DFT results

NbRuCu [P63/mmc] by DFT (PBEsol) → density ρ 10.15 g/cm³, mean NN distance 2.533 angstrom, a 4.266 angstrom, c 5.346 angstrom, average distance from the Cu site to its 11 nearest neighbors 2.686 angstrom
Al1 Hf1 In1 Y1 [P4mm] by DFT (r2SCAN) → density ρ 7.713 g/cm³, mean NN distance 3.047 angstrom, a 3.169 angstrom, c 8.771 angstrom, average distance from the Hf site to its 8 nearest neighbors 3.048 angstrom
In1 Sb2 Ti6 [P-62m] by DFT (r2SCAN) → density ρ 6.284 g/cm³, mean NN distance 2.747 angstrom, a 7.265 angstrom, c 3.732 angstrom, average distance from the In site to its 9 nearest neighbors 2.755 angstrom
Ba2 F2 O1 Se2 Zn2 [I4/mmm] by DFT (r2SCAN) → density ρ 5.911 g/cm³, mean NN distance 2.479 angstrom, a 4.201 angstrom, c 19.66 angstrom, average distance from the Zn site to its 2 nearest neighbors 2.100 angstrom
AlPOSe3 [P1] by DFT (r2SCAN) → density ρ 3.541 g/cm³, mean NN distance 1.920 angstrom, a 5.503 angstrom, lattice constant b 5.859 angstrom, c 5.914 angstrom, average distance from the O site to its 2 nearest neighbors 1.669 angstrom
WC-type HfS [P-6m2] by DFT (r2SCAN) → density ρ 10.21 g/cm³, mean NN distance 2.605 angstrom, a 3.393 angstrom, c 3.435 angstrom, average distance from the Hf site to its 6 nearest neighbors 2.605 angstrom [experiment: a = 3.375, c = 3.435 Å (hexagonal)]
F6 Pb1 Rh1 [R-3] by DFT (r2SCAN) → density ρ 5.783 g/cm³, mean NN distance 1.986 angstrom, a 5.282 angstrom, c 15.12 angstrom, average distance from the Pb site to its 6 nearest neighbors 2.448 angstrom
CGe2Si5 [I-42m] by hybrid DFT (HSE06) → density ρ 3.508 g/cm³, mean NN distance 2.107 angstrom, a 5.216 angstrom, c 10.36 angstrom, average distance from the C site to its 4 nearest neighbors 1.948 angstrom
Al4 N1 Sb3 [Cm] by DFT (r2SCAN) → density ρ 4.317 g/cm³, mean NN distance 2.285 angstrom, a 14.94 angstrom, lattice constant b 4.089 angstrom, c 6.892 angstrom, angle β between the conventional lattice vectors a and c 117.1 deg
Hg1 Te3 Zn2 [C222_1] by DFT (r2SCAN) → density ρ 6.444 g/cm³, mean NN distance 2.681 angstrom, a 6.275 angstrom, lattice constant b 18.74 angstrom, c 6.260 angstrom, average distance from the Hg site to its 4 nearest neighbors 2.827 angstrom
Ag1 In1 Sb1 [Ima2] by DFT (PBEsol) → density ρ 8.390 g/cm³, mean NN distance 2.931 angstrom, a 5.705 angstrom, lattice constant b 6.937 angstrom, c 6.891 angstrom, average distance from the Sb site to its 15 nearest neighbors 3.388 angstrom
As2 Ca1 O6 [C2/m] by DFT (PBEsol) → density ρ 3.553 g/cm³, lattice constant b 3.871 angstrom, average distance from the As site to its 5 nearest neighbors 1.822 angstrom